tetragonal CoNi4 intermetallic (space group I4/m) by BEEF-vdW → density of electronic states g(E) within roughly 0.2 eV on either side of the Fermi level 1.320 states/eV per atom, near-EF spin polarization -75.21 %, largest local magnetic moment (spin contribution) 1.717 μB
Sc3TiSn2N2 (space group P3m1), +1.6% biaxial strain in the (0001) plane by vdW-DF-cx → density of electronic states g(E) within roughly 0.2 eV on either side of the Fermi level 0.432 states/eV per atom